Calculated properties

clean, atomically flat ThSi2-type LaSi2(100) surface, primitive 2D unit cell of the surface; r2SCAN meta-GGA (remark: not checked against measurements; a lower electronic state was found but not used); share of reflected electrons that change band 0.34
Si-terminated MnP-type NiSi(100) with a flat, clean surface, cut with its top layer 0.73 Å above the next (Si) layer, primitive surface cell; r2SCAN meta-GGA (remark: not checked against measurements); share of reflected electrons that change band 0.25
flat, adsorbate-free fcc Ir(310) surface, primitive 2D unit cell of the surface; r2SCAN meta-GGA (remark: not checked against measurements); share of reflected electrons that change band 0.41
C11b MoSi2(100) with a flat, clean surface, primitive 2D unit cell of the surface; r2SCAN meta-GGA (remark: not checked against measurements); share of reflected electrons that change band 0.01